First-principles data

[DFT-r2SCAN] B1 magnesia, Na(Mg): net atomic charge of Na from Bader analysis, defect charge state -1 = 0.83 e
[DFT-r2SCAN] rutile germania [P4₂/mnm, no. 136], Na(Ge): net atomic charge of Na from Bader analysis, defect charge state -3 = 0.85 e
[DFT-r2SCAN] c-silicon, Na(Si) (remark: may be far off, from a poor partition): net atomic charge of Na from Bader analysis, defect charge state 0 = 0.79 e
[DFT-r2SCAN] cubic boron arsenide, Na(B) (remark: this charge state isn't settled): net atomic charge of Na from Bader analysis, defect charge state 0 = 0.78 e
[DFT-r2SCAN] beta-molybdenum disilicide [P6₂22, no. 180], Naᵢ (remark: the guest may have taken a host atom's site; this charge state isn't settled; may be far off, from a poor partition): net atomic charge of Na from Bader analysis, defect charge state -1 = 0.71 e
[DFT-r2SCAN] CuAu-ordered GaAlAs2 [P-4m2], interstitial Na, an ordered alloy (remark: this charge state isn't settled): net atomic charge of Na from Bader analysis, defect charge state -1 = 0.80 e
[DFT-r2SCAN] boron carbide [Cm, no. 8], Naᵢ (remark: this charge state isn't settled): net atomic charge of Na from Bader analysis, defect charge state -1 = 0.77 e